CoSi2 [Fm-3m], fluorite-type structure, in biaxial tension in (100), equal strains in the plane, free along its normal; r2SCAN; strain normal to the plane (at 0.8% biaxial strain) -0.9 %; strain normal to the plane (at 2% biaxial strain) -2.2 %; strain normal to the plane (at 4% biaxial strain) -4.0 %; strain normal to the plane (at 6% biaxial strain) -5.5 %; strain normal to the plane (at 8% biaxial strain) -6.7 %; strain normal to the plane (at 10% biaxial strain) -7.7 %